optB88-vdW//rev-vdW-DF2 predicts that an adsorbed layer of N,N'-dimethylacetamidinate (Me-amd) ligands on ruthenium (10$\bar{1}$1) (1.59 nm² cell, Me-amd: N,N'-dimethylacetamidinate) (remark: not checked against measurements; a forced packing, past saturation) has an adlayer energy of formation normalized per adsorbate, 4.4 adsorbates per nm², reference gases CH$_{4}$, NH$_{3}$ and H$_{2}$ of 3.45 eV. rev-vdW-DF2 predicts that acac-covered Mo(110) (1.75 nm² cell, acac: acetylacetonate) (remark: not checked against measurements; a forced packing, past saturation) has an adlayer energy of formation normalized per adsorbate, 3.4 adsorbates per nm², reference gases CH$_{4}$, H$_{2}$O and H$_{2}$ of 2.92 eV, an adlayer energy of formation normalized per adsorbate, 4.0 adsorbates per nm², reference gases CH$_{4}$, H$_{2}$O and H$_{2}$ of 3.45 eV and an adlayer energy of formation normalized per adsorbate, 4.6 adsorbates per nm², reference gases CH$_{4}$, H$_{2}$O and H$_{2}$ of 3.96 eV.